First-principles data

r²SCAN+rVV10 predicts that monoclinic K2MnCr2Se6 (C2/m) has a ΔHf of -1.02 eV/atom.

DFT-r2SCAN predicts that orthorhombic MoPt2GeSi2 (Pmc21) has a ΔHf of -0.55 eV/atom.

DFT-r2SCAN predicts that cubic Y12Fe6Ge (Im-3) has a ΔHf of -0.01 eV/atom.

DFT-r2SCAN predicts that CaTi2SnO6 (Amm2) has a ΔHf of -2.97 eV/atom.

r²SCAN+rVV10 predicts that triclinic RbBi2Br7 (P-1) has a ΔHf of -1.07 eV/atom.

DFT-r2SCAN gives tetragonal Yb2Ru3RhSi4 (P-4m2) a ΔHf of -0.94 eV/atom.

DFT-r2SCAN gives orthorhombic YMnSe3 (Pnma) a ΔHf of -1.40 eV/atom.

DFT-r2SCAN predicts that monoclinic Ta2CoIrSn2 (Pm) has a ΔHf of -0.41 eV/atom.

DFT-r2SCAN predicts that tetragonal NiAl14 (P42/mnm) has a ΔHf of 0.00 eV/atom.

r²SCAN+U predicts that trigonal Ag6Mn3Cl14 (P3) has a ΔHf of -0.97 eV/atom.

DFT-r2SCAN predicts that tetragonal MoRh6Ga (P4/mmm) has a ΔHf of -0.32 eV/atom.

DFT-r2SCAN predicts that monoclinic BaCa2Ag2 (P21/m) has a ΔHf of -0.20 eV/atom.

DFT-r2SCAN predicts that tetragonal BaAgGa6 (P4/mmm) has a ΔHf of -0.32 eV/atom.

r²SCAN+rVV10 gives cubic Rb2PuBr6 (Fm-3m) a ΔHf of -1.81 eV/atom.

DFT-r2SCAN predicts that monoclinic Ba9PdPt3 (P21/m) has a ΔHf of -0.56 eV/atom.

DFT-r2SCAN predicts that Ca2Cu3ZnAs4 (P-4m2) has a ΔHf of -0.59 eV/atom.